formula, system, functional, result
"ZrO2 in the tetragonal P42/nmc structure with Mg replacing 3.12% of the cations, charge-balanced by vacancies on 1.56% of the O sites", "clamped to the polar phase's (001) plane at 0% biaxial strain, in its own lowest orientation, one quasi-random Zr31MgO63 cell", r2SCAN+rVV10, mean net Bader charge of Mg 1.77 e; mean net Bader charge of Zr 2.69 e; mean net Bader charge of O -1.35 e
"Hf0.5Zr0.5O2 in the tetragonal P42/nmc structure with Mg replacing 6.25% of the cations, charge-balanced by vacancies on 3.12% of the O sites", "stress-free, one quasi-random Hf15Zr15Mg2O62 cell", r2SCAN+rVV10, mean net Bader charge of Mg 1.77 e; mean net Bader charge of Hf 2.73 e; mean net Bader charge of Zr 2.69 e; mean net Bader charge of O -1.37 e